Q: What does DFT (PBEsol) give for a sheet of Hf4P2SeS3Cl2?
A: The mixing energy relative to isostructural Hf2PS2Cl and Hf2PSe2Cl sheets is 3.800 meV per atom.

Q: What does DFT (PBE) give for an ultrathin sheet of Hf4P2Se3SCl2 (remark: doubtful: it includes the strain energy of another functional's geometry)?
A: The mixing energy relative to isostructural Hf2PS2Cl and Hf2PSe2Cl sheets is 2.456 meV per atom.